When Rb4Pd (Pmmn) is calculated with r2SCAN+rVV10, the K0 is 4 GPa. We ran DFT-r2SCAN on CsFe3Te3 (P-3) and found that its K0 is 18 GPa. We ran DFT-r2SCAN on YAg2Zn2GaTe2O12 (I41/acd) and found that its K0 is 123 GPa. We ran r2SCAN+rVV10 on Y8CoAl7W8O48 (P1) and found that its K0 is 197 GPa. We ran DFT-r2SCAN on palladium silicide (Pnma) and found that its K0 is 185 GPa. When Sb4TeSe5 (P21/m) is calculated with r2SCAN+rVV10, the K0 is 26 GPa. When Ni17O4(AsO6)2(AsO4)4 (P2/m) is calculated with r2SCAN+U, the K0 is 159 GPa. We ran r2SCAN+rVV10 on Ag2Mg5Cd3I18 (P321) and found that its K0 is 22 GPa. When Lu3Mg2N4 (R-3m) is calculated with DFT-PBEsol, the K0 is 151 GPa. We ran DFT-r2SCAN on NaBaAgSiTe4 (I-4) and found that its K0 is 28 GPa. When InGaSe3 (C2/m) is calculated with r2SCAN+rVV10, the K0 is 57 GPa. When YSi3O (P-3m1) is calculated with DFT-r2SCAN, the K0 is 106 GPa. When Be2Hf7O16 (Fm-3m) is calculated with DFT-r2SCAN, the K0 is 196 GPa. When Sn2IrO6 (P42/mnm) is calculated with DFT-r2SCAN, the K0 is 229 GPa. We ran DFT-r2SCAN on AcCd2Ga2 (I4/mmm) and found that its K0 is 66 GPa. When MgZnO2 (P3m1) is calculated with DFT-PBEsol, the K0 is 131 GPa.